Q: What does PBE give for the H3CO-Si(NH)-Si-CH3 dimer structure at ε = +1%?
A: The ΔE(strain + steric) is 1.08 eV per dimer and the IP is 3.33 eV.

Q: What does PBE give for the H3C-Si-CH2-Si-CH3 dimer configuration (strain ε = +2%)?
A: The ΔE(strain + steric) is 1.11 eV per dimer and the IP is 3.70 eV.

Q: What does PBE bands matched to HSE06, with golden-rule ionisation and PBE phonon scattering in an energy-diffusion equation give for 0.5 µm of GaAs, doped to 1e15 cm⁻³?
A: The field for a hole ionization rate of 10⁴ cm⁻¹ is 0.296 MV/cm.

Q: What does r2SCAN give for Ba2RuH6 (barium ruthenium hydride) in Fm-3m?
A: The static relative permittivity εr screening a point charge is 10.7.

Task: estimate the PBE result for the (20-21) surface of PaB2 in P6/mmm.
Answer: surface energy γ 2.61 J/m2

Task: estimate the r2SCAN result for malayaite (CaSnSiO5).
Answer: crystallographic density Dx 4.52 g/cm^3, energy relative to competing phases -3 meV per atom and cohesive energy (E_coh) 5.78 eV/atom
As measured, it has a density of 4.3 g/cm³ (malayaite).

Task: estimate the vdW-DF-cx result for Y2AsI2 in R-3m.
Answer: crystallographic density Dx 5.48 g/cm^3 and density of states at the Fermi level 0.28 per eV per atom

Task: estimate the HSE06 result for antiperovskite Ba3SnO.
Answer: calculated energy band gap 0.00 eV

Task: estimate the HSE (25% exact exchange in Si, 33% in Ge) result for silicon containing 10^18.61 Al atoms/cm³ and 10^18.6 Sb atoms/cm³ as grown in a 10^−3.5 bar hydrogen ambient at 400 °C.
Answer: acceptor depth 0.0413 eV

Q: What does r2SCAN give for Ca4Mg4Fe3H22 (calcium magnesium iron hydride) in P-43m?
A: The crystallographic density Dx is 2.54 g/cm^3, the energy relative to competing phases is -8 meV per atom and the cohesive energy (E_coh) is 2.91 eV/atom.

Q: What does r2SCAN give for GaSb containing 10^19.62 Be atoms/cm³, grown at 400 °C and anion richness 0.45 (0 = anion-poor, 1 = anion-rich)?
A: The log10 hole carrier concentration (cm-3) is 19.62 and the supersaturation in energy terms is -0.148 eV.

Q: What does r2SCAN give for Ni4GeSi in Pmn21?
A: The magnetic moment per atom is 0.00 μB/atom.

Task: estimate the r2SCAN result for Cs2Li3TlO4 (cesium lithium thallium oxide) in Ibam.
Answer: calculated energy band gap 2.45 eV

Q: What does r2SCAN give for La2PO2 in P-1?
A: The calculated energy band gap is 0.84 eV.

Task: estimate the r2SCAN result for TbCoC2 (terbium cobalt carbide) in Amm2.
Answer: heat of formation -0.39 eV/atom

Task: estimate the PET-MAD result for the (11-21) surface of ZrMoP in P-62m.
Answer: MLIP transition-state energy for N2 dissociation on MLIP-relaxed structures -0.99 eV, MLIP molecular adsorption energy of N2 (MLIP-relaxed structures) -1.77 eV and co-adsorption energy of neighbouring N2 fragments from a machine-learning interatomic potential at its own optimised geometries -1.94 eV